Calculated properties

PW91 predicts that an atomically thin sheet of FeS [#129] (5L) (remark: doubtful) has a density of electronic states g(E) within roughly 0.2 eV on either side of the Fermi level of 0.512 states/eV per atom.

r2SCAN meta-GGA gives a (010) slab of FeB-type TiSi (d_slab = 9.1 Å) a density of electronic states g(E) within roughly 0.2 eV on either side of the Fermi level of 0.510 states/eV per atom.

DFT (PBEsol) gives a (110) slab of Ni3Pd (film thickness ~8 Å, {111}-oriented with respect to the parent cubic axes, Pt in place of the outermost Pd) a density of electronic states g(E) within roughly 0.2 eV on either side of the Fermi level of 1.724 states/eV per atom, a spin polarization ratio near the Fermi energy of -76.59 % and a maximum local spin moment of 0.809 Bohr magnetons.

DFT (PBEsol) predicts that a (10-10) film of ZrN (about 11 Å thick, with P for the outermost N) (remark: doubtful) has a density of electronic states g(E) within roughly 0.2 eV on either side of the Fermi level of 0.359 states/eV per atom.

r2SCAN meta-GGA predicts that AlSrSi [#187] has a density of electronic states g(E) within roughly 0.2 eV on either side of the Fermi level of 0.387 states/eV per atom and an average band velocity magnitude at EF of 6.009 10⁵ m/s.

PBE+D3 predicts that a (100) slab of β-MgAgSb [#129] (d_slab = 11.1 Å) has a density of electronic states g(E) within roughly 0.2 eV on either side of the Fermi level of 0.154 states/eV per atom.

DFT (PBE) gives Y2C electride [R-3m] a density of electronic states g(E) within roughly 0.2 eV on either side of the Fermi level of 0.913 states/eV per atom and an average band velocity magnitude at EF of 2.180 10⁵ m/s.

r2SCAN meta-GGA predicts that a (001) slab of RhLi4H4 [#87] (d_slab = 8.0 Å) has a density of electronic states g(E) within roughly 0.2 eV on either side of the Fermi level of 0.163 states/eV per atom.

WC gives the (001) surface of rock-salt TiC [Fm-3m] (10.7 Å film) a density of electronic states g(E) within roughly 0.2 eV on either side of the Fermi level of 0.158 states/eV per atom.

DFT-LDA gives a (10-10) slab of IrMn3 [#194] (d_slab = 13.3 Å) (remark: doubtful) a density of electronic states g(E) within roughly 0.2 eV on either side of the Fermi level of 0.977 states/eV per atom.

DFT (PBE) predicts that Ga2Li3 [#166] has a density of electronic states g(E) within roughly 0.2 eV on either side of the Fermi level of 0.194 states/eV per atom.

DFT (PBEsol) predicts that a (100) slab of FeNaAs (approximately 14 Å thick, indexed in the unit cell of the ordered structure) (remark: doubtful) has a density of electronic states g(E) within roughly 0.2 eV on either side of the Fermi level of 0.822 states/eV per atom.

r2SCAN+rVV10 predicts that a (11-20) slab of InHg2AgY4 [#166] (d_slab = 10.3 Å) has a density of electronic states g(E) within roughly 0.2 eV on either side of the Fermi level of 0.918 states/eV per atom.

DFT (PBEsol) gives a (010) slab of MoW [#65] (d_slab = 8.9 Å) a density of electronic states g(E) within roughly 0.2 eV on either side of the Fermi level of 0.838 states/eV per atom.

r2SCAN meta-GGA predicts that a (001) slab of Ta3Ge4Si2 [#21] (d_slab = 13.3 Å) has a density of electronic states g(E) within roughly 0.2 eV on either side of the Fermi level of 0.616 states/eV per atom.

DFT (PBE) gives a (11-20) slab of ZrHf [#187] (d_slab = 9.7 Å) (remark: doubtful) a density of electronic states g(E) within roughly 0.2 eV on either side of the Fermi level of 0.912 states/eV per atom.

r2SCAN meta-GGA predicts that the (010) surface of NiCu2 [Immm] (3.5 Å film) has a density of electronic states g(E) within roughly 0.2 eV on either side of the Fermi level of 0.956 states/eV per atom.

RPBE predicts that a (010) slab of NiTiZrSi3 [#38] (d_slab = 7.4 Å) has a density of electronic states g(E) within roughly 0.2 eV on either side of the Fermi level of 0.698 states/eV per atom.

DFT (PBE) gives a (111) slab of fcc Cd (d_slab = 12.6 Å) a density of electronic states g(E) within roughly 0.2 eV on either side of the Fermi level of 0.356 states/eV per atom.

DFT-LDA predicts that a (10-10) slab of NiCoSi4 [#166] (d_slab = 6.5 Å) has a density of electronic states g(E) within roughly 0.2 eV on either side of the Fermi level of 0.519 states/eV per atom.

rVV10 predicts that an atomically thin sheet of NbScSe2Te2 [#31] (2L) (remark: doubtful) has a density of electronic states g(E) within roughly 0.2 eV on either side of the Fermi level of 0.355 states/eV per atom.

rev-vdW-DF2 gives a (001) slab of fcc Co (d_slab = 5.2 Å) a density of electronic states g(E) within roughly 0.2 eV on either side of the Fermi level of 1.573 states/eV per atom, a spin polarization ratio near the Fermi energy of -80.48 % and a maximum local spin moment of 1.822 Bohr magnetons.

rev-vdW-DF2 gives a sheet of NbSe2 [P63/mmc] (1 layer) a density of electronic states g(E) within roughly 0.2 eV on either side of the Fermi level of 0.704 states/eV per atom.

PBE+D3(BJ) predicts that an atomically thin sheet of 3R-TaS2 (5L) has a density of electronic states g(E) within roughly 0.2 eV on either side of the Fermi level of 0.734 states/eV per atom.

DFT (PBEsol) gives a (100) slab of Ga5W2 [#127] (d_slab = 9.1 Å) a density of electronic states g(E) within roughly 0.2 eV on either side of the Fermi level of 0.493 states/eV per atom.

DFT (PBE) gives the (0001) surface of Lu [P63/mmc] (5.5 Å film) a density of electronic states g(E) within roughly 0.2 eV on either side of the Fermi level of 2.782 states/eV per atom.

rev-vdW-DF2 gives a (001) slab of Ta2HfC3 [#63] (d_slab = 9.0 Å) a density of electronic states g(E) within roughly 0.2 eV on either side of the Fermi level of 0.217 states/eV per atom.

optB88-vdW predicts that a (110) slab of Ga2RuLi [#225] (d_slab = 10.7 Å) has a density of electronic states g(E) within roughly 0.2 eV on either side of the Fermi level of 0.466 states/eV per atom.

DFT-LDA predicts that a (010) slab of TiHfSiGe [#6] (d_slab = 16.5 Å) has a density of electronic states g(E) within roughly 0.2 eV on either side of the Fermi level of 0.457 states/eV per atom.

DFT (PBE) gives a (100) slab of CoVSi [#62] (d_slab = 6.0 Å) (remark: doubtful) a density of electronic states g(E) within roughly 0.2 eV on either side of the Fermi level of 0.858 states/eV per atom.

DFT (PBE) gives the (001) surface of Au4Cu [C2/m] (17.5 Å film) a density of electronic states g(E) within roughly 0.2 eV on either side of the Fermi level of 0.292 states/eV per atom.

DFT (PBEsol) predicts that MoPtNi [Imm2] has a density of electronic states g(E) within roughly 0.2 eV on either side of the Fermi level of 0.673 states/eV per atom and an average band velocity magnitude at EF of 4.234 10⁵ m/s.